DFT results

| crystal | case | theory | remark | apparent activation energy relative to the separated reactants [eV] | barrier height measured from the adsorbed state [eV] |
|---|---|---|---|---|---|
| bare TiN(100) slab | reaction [C7H5O2]* + Ru(tmm)(CO)3 → [C7H5O2]Ru(tmm)(CO)2* + CO (Ru(tmm)(CO)3 = tricarbonyl(trimethylenemethane)ruthenium) at a full inhibitor layer of benzoic acid (bound by PhCOOH → C7H5O2* + ½ H2; 5.6 per nm²), less one molecule per cell,, 1.78 nm² cell | optB88-vdW//r2SCAN+rVV10 | not checked against measurements; from a constrained structure, not a true saddle | 6.82 | 7.33 |